Computed values

CsBaF3 (space group R3c), keeping the FrBaF3 lattice; HSE06 hybrid DFT; calculated E_gap 7.55 eV
CaPdAg4 (space group F-43m); HSE06 hybrid DFT; bulk modulus B_0 75 GPa
CuNiBi2In8 (space group I4/mmm); rVV10 (remark: doubtful: it includes the strain energy of another functional's geometry); formation energy per atom 0.04 eV/atom
KICl2 (space group P63/mmc); DFT (PBEsol); orientationally averaged effective hole mass (harmonic average) 1.863 m_0; C11 11.04 GPa; C12 6.96 GPa; C13 9.96 GPa; C33 23.99 GPa
Rb2InSbI6 (space group R3), P = 1 GPa; r2SCAN meta-GGA; calculated E_gap 0.33 eV
half-Heusler HfPtGe, +2.4% uniaxial strain parallel to [001]; PET-OMAD-S (machine-learned potential); mean atomic volume 19.1 Å^3/atom
In2Ga2AsP3 (space group P3m1); r2SCAN meta-GGA; mass density 4.724 g/cm³; mean nearest-neighbor separation 2.446 angstrom; lattice constant a 4.035 angstrom; unit-cell parameter c 13.39 angstrom; average Ga-site bond length (4 nearest neighbors) 2.432 angstrom
SnGe2SiS8 (space group P-4), keeping the SnGe2SiSe8 lattice; HSE06 hybrid DFT; calculated E_gap 3.40 eV
HfTi2 (space group P6/mmm); DFT (PBEsol); ρ_0λ within the basal plane 12.61 10⁻¹⁶ Ω m²; out-of-plane (c-axis) ρλ product 18.35 10⁻¹⁶ Ω m²
CoPdNi4 (space group P3m1); r2SCAN meta-GGA (remark: without LO-TO splitting); maximum zone-center phonon frequency (no LO-TO splitting) 287 cm^-1
SnHfO3 (space group P21/m); DFT (PBEsol); calculated minimum direct energy gap 2.054 eV
RbAu2SbSe4 (space group I222), P = 1.5 GPa; HSE06 hybrid DFT; lattice constant a 6.622 angstrom; unit-cell edge length b 8.323 angstrom; unit-cell parameter c 8.833 angstrom; mass density 6.256 g/cm³; mean nearest-neighbor separation 2.582 angstrom; average Sb-site bond length (4 nearest neighbors) 2.503 angstrom
Ag3In2GaO6 (space group C2/m); r2SCAN meta-GGA; formation energy per atom -1.29 eV/atom
LiGaS2 (space group I-42d); GW (G0W0@HSE06); calculated E_gap 5.09 eV; vs experiment: LiGaS2 (Pna21): band gap = 4.15 eV
YAl3O6 (space group R-3); r2SCAN meta-GGA; ⟨ε_∞⟩ 3.237; n_∞ (orientational average) 1.799; optical birefringence (extraordinary minus ordinary) -0.102
Ga5AlAs4Sb2 (space group Pmm2); SCAN0; calculated minimum direct energy gap 1.542 eV